First-principles data

PBEsol+D3 run on In2TeSe in R3m, 2D sheet, 1-layer-thick film (remark: doubtful: it includes the strain energy of another functional's geometry) finished: formation energy = -0.29 eV per atom
GGA-PBEsol run on CeB2C2 in P4/mbm (remark: doubtful: the run may have ended in a false, metastable or unconverged electronic or spin state) finished: magnetic moment = 0.00 μB per atom
GGA-PBEsol run on Co5IrMoW in Amm2 finished: formation energy = -0.15 eV per atom
PET-OMAD-S (machine-learned potential) run on TiHf3N4 in R-3m, sulfur at the nitrogen position (S_N) (next to 6 Hf), site fraction 1/16 finished: substitution energy = 3.01 eV
SCAN run on Ir3RuO8 in Cmmm, neutral ruthenium-on-iridium antisite defect (Ru_Ir) (site 1 of 2), 24 atoms per supercell finished: density of states within about 0.4 eV of the Fermi level = 0.470 states/eV per atom
GFN1-xTB (tight binding) run on Al4PAs2Sb in Cm finished: volume = 22.3 Å³ per atom
HSE run on ZrHfS2Se2, 2D sheet finished: ionization energy = 6.40 eV
HSE run on HgCdAg2As2S6 in P1 finished: theoretical band gap = 2.26 eV
HSE run on Si3Ge5 in P-43m finished: theoretical band gap = 0.99 eV
PBE+rVV10L run on Na7W in Pm-3 (remark: doubtful) finished: density of states within about 0.4 eV of the Fermi level = 1.220 states/eV per atom
PBE+D3(BJ) run on 1T-SnSSe, 2D sheet, 3-layer slab finished: cleavage energy = 0.36 J/m²
GGA-PBE run on cubic palladium diselenide, neutral selenium-on-palladium antisite defect (Se_Pd), 24 atoms per supercell finished: density of states within about 0.4 eV of the Fermi level = 0.552 states/eV per atom
GGA-PBEsol run on FeAgAs in P4/nmm, (001) face, 18.0 Å thin film (remark: doubtful) finished: density of states within about 0.2 eV of the Fermi level = 0.477 states/eV per atom
GGA-PBE run on Nb2YLaO8 in C2, neutral vacant oxygen site (Va_O) (site 3 of 4), 24 atoms per supercell finished: mean outward shift of the defect site's first shell of neighbours = -0.081 Å, largest shift of a host atom = 0.188 Å
WC run on Si3C in R3m, (11-20) surface, 9.9 Å film (remark: doubtful: it includes the strain energy of another functional's geometry) finished: surface energy = 0.95 J/m²
PET-MAD-S 1.6 (machine-learned potential) run on W3GeSi5 in Imm2, (010) face, 14.6 Å thin film finished: surface energy = 2.93 J/m²